Computed values

According to PBEsol (partly with r2SCAN force constants) + T-matrix and Boltzmann transport, sodium at the carbon position (Na_C) in 3C-carborundum (F-43m) (1E20 defects/cm3 of charge +3, Na relaxes away from the ideal site, phonon scattering by carriers not included) (remark: the same calculation in r2SCAN missed its lab check on dopants that give free carriers; from a small supercell, whose images affect the defect strongly; rough, as a distortion around the defect is nearly unstable) has a LTC at room temperature with the defect modelled solely by its mass difference ΔM of 441 W m-1 K-1.

According to r2SCAN + T-matrix and Boltzmann transport, selenium at the oxygen position (Se_O) in α-aluminium oxide (neutral defects, 1 × 10²⁰ cm⁻³, directionally averaged) (remark: this method missed its lab check) has a κph at room temperature for a 20 nm phonon-boundary scattering length of 10.4 W m-1 K-1, a κph at room temperature for a 100 nm phonon-boundary scattering length of 15.8 W m-1 K-1 and a κph at room temperature for a 1000 nm phonon-boundary scattering length of 22.9 W m-1 K-1.

According to HSE06 (partly with r2SCAN force constants) + T-matrix and Boltzmann transport, interstitial sodium (Na_i) in elemental silicon-I (q = +1, without phonon-carrier scattering) (remark: the same calculation in r2SCAN missed its lab check on dopants that give free carriers) has a lattice thermal conductivity at room temperature for a defect concentration of 1 × 10¹⁷ cm⁻³ of 174 W m-1 K-1, a phonon heat conductivity for 1 × 10¹⁸ defects per cubic centimetre at room temperature of 173 W m-1 K-1, a phononic thermal conductivity at room temperature with 1 × 10¹⁹ defects per cubic centimetre of 163 W m-1 K-1, a κph (T = 300 K, N_def = 1 × 10²⁰ cm⁻³) of 120 W m-1 K-1 and a lattice thermal conductivity at room temperature for a defect concentration of 1 × 10²¹ cm⁻³ of 60.5 W m-1 K-1.

At the r2SCAN + T-matrix and Boltzmann transport level, a vacancy on N's site in wurtzite AlN (P63mc) (charge +1, no free-carrier scattering, averaged over directions) (remark: this method missed its lab check on dopants that give free carriers; the defect's scattering is probably a little low; a lower structure may have been missed; this charge state may not be the stable one) shows a lattice thermal conductivity at room temperature for a defect concentration of 1 × 10¹⁷ cm⁻³ of 344 W m-1 K-1, a phonon heat conductivity for 1 × 10¹⁸ defects per cubic centimetre at room temperature of 339 W m-1 K-1, a phononic thermal conductivity at room temperature with 1 × 10¹⁹ defects per cubic centimetre of 302 W m-1 K-1, a κph (T = 300 K, N_def = 1 × 10²⁰ cm⁻³) of 184 W m-1 K-1 and a lattice thermal conductivity at room temperature for a defect concentration of 1 × 10²¹ cm⁻³ of 72.8 W m-1 K-1.